Calculated properties

[PBEsol+DMFT] Sr3CaRu2O9 [#14] (remark: not the ground state): largest long-lived d-shell local moment in the paramagnetic state = 2.322 μB, largest instantaneous d-shell magnetic moment = 2.648 μB
[HISS] ScSe2 [#12], (001) facet, 15.7 Å thin film: electron affinity (EA) = 4.04 eV
[TASK] Bi2OS2 [#12], two-dimensional structure, 1L nanosheet: IP = 5.46 eV
[HSEsol+SOC] AuAsO4 [#82], (100) facet, 12.1 Å thin film: IP = 9.02 eV
[PBEsol] Hf2AlN [#166], (11-20) facet, 9.5 Å thin film: γ_surf = 2.13 J/m²
[TASK] MgCd2Se3 [P-3m1], (10-10) surface, 10.3 Å film: electron affinity (EA) = 3.65 eV
[TM] BaTaNb3O6 [#139]: average DOS within approximately ±0.4 eV of the Fermi level = 0.246 states/eV per atom
[HSE06] Ga2Al4AsSb5 [#156], substitutional Si on the Al site (Si_Al) (site 2 of 4), 1 out of 16 (remark: doubtful): calculated width of the largest electronic gap close to EF = 0.559 eV
[PBEsol+DMFT] Ca7CuPt2O12 [#5], substitutional Bi on the Pt site (Bi_Pt), 1 out of 4: largest long-lived d-shell local moment in the paramagnetic state = 0.873 μB, largest instantaneous d-shell magnetic moment = 0.951 μB
[r2SCAN+D4] InAl4P4As [#44]: mean atomic volume = 21.7 Å^3/atom
[LDA] Zr4GaSnC2 [P-6m2], (11-20) surface, 8.3 Å film: workfunction = 3.49 eV
[r2SCAN] RuSn3Pb5 [Amm2]: average DOS within approximately ±0.4 eV of the Fermi level = 0.546 states/eV per atom
[r2SCAN] TiVC [#119], neutral vacant C site (Va_C) (next to 2 Ti and 4 V), relative to the pure elements, supercell of 30 atoms: E_f = 2.64 eV
[optB88-vdW] ZrSi2 [C2/c], V substituting for Zr, 1 in 10 (remark: doubtful: it includes the strain energy of another functional's geometry): energy of substitution = 1.96 eV
[HSE06] MnCo2 [#227], substitutional Cr on the Mn site (Cr_Mn), 1 out of 8: average DOS within approximately ±0.4 eV of the Fermi level = 0.352 states/eV per atom, spin polarization ratio near the Fermi energy = -29.95 %, net spin magnetization integrated over the cell = 63.39 μB, maximum spin magnetic moment on a single atom = 4.127 μB
[BEEF-vdW] Sr4Ca3, film with its surfaces parallel to the (110) planes, ~10 Å thick ({110} of the parent cubic lattice): average DOS within approximately ±0.2 eV of the Fermi level = 1.377 states/eV per atom
[PBEsol] Zr3Ti5PN7 [#5], two solute atoms far from each other (remark: doubtful: the reference from which the result counts may be unsound): pair interaction energy (negative = attractive) = -0.324 eV
[r2SCAN] CsSc2F7 [#65], neutral F self-interstitial (F_i), relative to the pure elements, supercell of 30 atoms: E_f = 0.31 eV
[PBEsol] dizirconium silicide [#139], (100) facet, 9.7 Å thin film: γ_surf = 2.07 J/m²
[SOGGA] Co5Ga6 [Immm], (001) surface, 12.0 Å film: average DOS within approximately ±0.2 eV of the Fermi level = 0.550 states/eV per atom
[PBEsol] Ni2SnAs [#59], substitutional Cd on the Sn site (Cd_Sn), 1 out of 8: average DOS within approximately ±0.4 eV of the Fermi level = 0.523 states/eV per atom
[PBEsol] In5PAsSb3 [Imm2], (010) surface, 6.7 Å film: γ_surf = 0.51 J/m²
[r2SCAN] NiAgAl3 [#160]: unit-cell edge length a = 2.830 angstrom, unit-cell parameter c = 32.22 angstrom, ρ = 5.518 g/cc, average nearest-neighbor distance ⟨dNN⟩ = 2.616 angstrom, shortest interatomic distance = 2.394 angstrom
[r2SCAN] Au8Cu4Bi [#12], substitutional Ag on the Au site (Ag_Au) (14-fold site), 1 out of 16: unit-cell edge length a = 10.56 angstrom, b = 9.077 angstrom, unit-cell parameter c = 5.248 angstrom, mean dopant–neighbour distance over the 14 closest atoms = 2.994 angstrom, atomic volume change ΔΩ/Ω0 = 0.142 %
[r2SCAN] Ra2TlTaO6 [Fm-3m], (110) surface, 6.0 Å film: γ_surf = 1.11 J/m²
[optPBE-vdW] LaPdCd [#157], neutral vacant Cd site (Va_Cd), 27-atom supercell: average DOS within approximately ±0.4 eV of the Fermi level = 0.745 states/eV per atom
[r2SCAN] Ta2NbC3 [#164], neutral vacant C site (Va_C) (site 3 of 3), 48-atom supercell: average outward displacement of the defect's nearest neighbors = 0.050 angstrom, largest host-atom relaxation distance = 0.052 angstrom
[LDA] Zr8CN7 [P4/mmm], neutral N vacancy (site 4 of 4), 32-atom cell: average DOS within approximately ±0.4 eV of the Fermi level = 0.325 states/eV per atom
[r2SCAN+rVV10] MgAl2Se4 [#82], neutral vacant Al site (Va_Al) (site 1 of 2), 35-atom supercell: net spin magnetization integrated over the cell = 1 μB, maximum spin magnetic moment on a single atom = 0.268 μB
[LDA] LaBiO2IBr [Imm2] (remark: doubtful: it includes the strain energy of another functional's geometry): formation energy referenced to the P4mm phases of LaBiO2I2 and LaBiO2Br2 = 10.86 meV/atom
[r2SCAN+D3(BJ)] LaYMg2Cd4 [#123]: average DOS within approximately ±0.4 eV of the Fermi level = 0.344 states/eV per atom, formation energy referenced to the P4/mmm phases of LaYCd6 and LaYMg6 = -97.86 meV/atom
[r2SCAN] TiCuAl6 [#65], neutral vacant Ti site (Va_Ti), relative to the pure elements, supercell of 32 atoms: E_f = 2.61 eV